Calculated properties

Rh on Zr's site in ZrSiO4 (I41/amd) (with the pure elements as reservoirs) was studied in HSE (remark: a hybrid suits this metal reservoir poorly; not checked against measurements), where its E<sub>form</sub> at the VBM (q = -2) equals 17.77 eV and its E<sub>form</sub> at the VBM (q = -3) equals 23.28 eV.

Within r2SCAN with HSE06 band edges, Sc<sub>Mg</sub> in cubic ordered Mg<sub>0.125</sub>Zn<sub>0.875</sub>Se (F-43m) (ordered phase of the alloy, optimal growth conditions for incorporation, chemical potentials of -2.4 eV (Sc) and -1.24 eV (Mg) relative to their elemental references) (remark: not checked against measurements) is found to have an E<sub>form</sub> at the VBM (q = +1) of -0.77 eV, an E<sub>form</sub> at the VBM (q = -1) of 4.88 eV and a defect formation energy at mid-gap of 0.48 eV.

Within r2SCAN with HSE06 band edges, N<sub>i</sub> in sphalerite (zinc sulfide) (dopant-favourable growth limit, μ_N − μ_N(elemental) = -1.03 eV) (remark: a lower state may be missing; not converged with the cell's size; not checked against measurements) is found to have an E<sub>form</sub> at the VBM (q = +2) of 3.79 eV.

Within r2SCAN with HSE06 band edges, vanadium substituting for indium in cubic ordered In<sub>0.25</sub>Al<sub>0.75</sub>As (P-43m) (ordered phase of the alloy, optimal growth conditions for incorporation, chemical potentials of -1.33 eV (V) and -0.78 eV (In) relative to their elemental references) (remark: not converged with the cell's size; not checked against measurements) is found to have an E<sub>form</sub> at the VBM (q = +1) of 1.23 eV.

Within r2SCAN with HSE06 band edges, Pt<sub>i</sub> in C-type lanthanum oxide (dopant-favourable growth limit, μ_Pt − μ_Pt(elemental) = 0 eV) (remark: a lower state may be missing; not checked against measurements) is found to have an E<sub>form</sub> at the VBM (q = +3) of -2.92 eV, an E<sub>form</sub> at the VBM (q = +2) of -1.67 eV, an E<sub>form</sub> at the VBM (q = +1) of 0.94 eV, an E<sub>form</sub> at the VBM (q = 0) of 2.46 eV, an E<sub>form</sub> at the VBM (q = -1) of 6.83 eV and a defect formation energy at mid-gap of 2.46 eV.

Ba<sub>Ga</sub> in luzonite-type Ga<sub>0.75</sub>Al<sub>0.25</sub>As (ordered phase of the alloy, optimal growth conditions for incorporation, chemical potentials of -2.64 eV (Ba) and -0.75 eV (Ga) relative to their elemental references) was studied in r2SCAN with HSE06 band edges (remark: not converged with the cell's size; not checked against measurements), where its E<sub>form</sub> at the VBM (q = +3) equals 3.99 eV, its E<sub>form</sub> at the VBM (q = +2) equals 3.45 eV, its E<sub>form</sub> at the VBM (q = +1) equals 3.22 eV, its E<sub>form</sub> at the VBM (q = 0) equals 3.46 eV, its E<sub>form</sub> at the VBM (q = -1) equals 4.20 eV and its defect formation energy at mid-gap equals 3.37 eV.

Be<sub>Ca</sub> in α-calcium fluoride (under the most favourable growth conditions for the dopant, Δμ_Be = -8.53 eV and Δμ_Ca = -10.54 eV relative to the elemental phases) was studied in r2SCAN with HSE06 band edges (remark: not checked against measurements), where its E<sub>form</sub> at the VBM (q = 0) equals 1.93 eV, its E<sub>form</sub> at the VBM (q = -1) equals 11.18 eV, its E<sub>form</sub> at the VBM (q = -2) equals 19.88 eV and its defect formation energy at mid-gap equals 1.93 eV.

Interstitial Pd in rhombohedral YOF (R-3m) (with the pure elements as reservoirs) was studied in HSE (remark: a lower state may be missing; a hybrid suits this metal reservoir poorly; not checked against measurements), where its E<sub>form</sub> at the VBM (q = 0) equals 4.34 eV and its E<sub>form</sub> at the VBM (q = -2) equals 15.79 eV.

Within HSE, Cl<sub>O</sub> in rhombohedral barium titanate (R3m) (chemical potentials referenced to the elemental phases) (remark: not checked against measurements) is found to have an E<sub>form</sub> at the VBM (q = +1) of -0.10 eV.

Within r2SCAN with HSE06 band edges, Ba<sub>Mg</sub> in orthorhombic ordered Mg<sub>0.5</sub>Zn<sub>0.5</sub>O (Pmc2<sub>1</sub>) (ordered phase of the alloy, optimal growth conditions for incorporation, chemical potentials of -4.66 eV (Ba) and -4.85 eV (Mg) relative to their elemental references) (remark: the host itself is unstable; the chemical potentials are unsure; not converged with the cell's size; not checked against measurements) is found to have an E<sub>form</sub> at the VBM (q = 0) of 1.43 eV and a defect formation energy at mid-gap of 1.43 eV.

Re<sub>Mg</sub> in cubic ordered Mg<sub>0.75</sub>Cd<sub>0.25</sub>Te (P-43m) (ordered phase of the alloy, optimal growth conditions for incorporation, chemical potentials of 0 eV (Re) and -1.81 eV (Mg) relative to their elemental references) was studied in r2SCAN+rVV10 with HSE06 band edges (remark: not checked against measurements), where its E<sub>form</sub> at the VBM (q = +2) equals 2.01 eV, its E<sub>form</sub> at the VBM (q = +1) equals 2.63 eV, its E<sub>form</sub> at the VBM (q = -1) equals 6.54 eV and its E<sub>form</sub> at the VBM (q = -2) equals 10.10 eV.

Ni<sub>B</sub> in monoclinic Al<sub>7</sub>BN<sub>8</sub> (Cm) (ordered phase of the alloy, optimal growth conditions for incorporation, chemical potentials of 0 eV (Ni) and -1.72 eV (B) relative to their elemental references) was studied in r2SCAN with HSE06 band edges (remark: a lower state may be missing; the host itself is unstable; the chemical potentials are unsure; not converged with the cell's size; the defect may not keep this charge in a larger cell; an unsure finite-size correction; not checked against measurements), where its E<sub>form</sub> at the VBM (q = +3) equals 0.32 eV.

Ni<sub>i</sub> in anatase titanium dioxide (dopant-favourable growth limit, μ_Ni − μ_Ni(elemental) = 0 eV) was studied in r2SCAN with HSE06 band edges (remark: a lower state may be missing; not checked against measurements), where its E<sub>form</sub> at the VBM (q = +4) equals -7.47 eV.

Within r2SCAN with HSE06 band edges, Ca<sub>Al</sub> in tetragonal ordered In<sub>0.5</sub>Al<sub>0.5</sub>P (P-4m2) (under the most favourable growth conditions for the dopant, Δμ_Ca = -2.4 eV and Δμ_Al = -1.25 eV relative to the elemental phases) (remark: not converged with the cell's size; not checked against measurements) is found to have an E<sub>form</sub> at the VBM (q = 0) of 2.29 eV, an E<sub>form</sub> at the VBM (q = -1) of 2.59 eV and a defect formation energy at mid-gap of 1.46 eV.

Sb<sub>Mg</sub> in tetragonal ordered Mg<sub>0.5</sub>Zn<sub>0.5</sub>Se (P-4m2) (ordered alloy, chemical potentials referenced to the elemental phases) was studied in HSE (remark: not checked against measurements), where its E<sub>form</sub> at the VBM (q = -1) equals 7.16 eV.

Interstitial Si in Ga3AlP4 (P-43m) (an ordered alloy, with the pure elements as reservoirs) was studied in HSE (remark: a lower state may be missing; not checked against measurements), where its E<sub>form</sub> at the VBM (q = +2) equals 2.25 eV.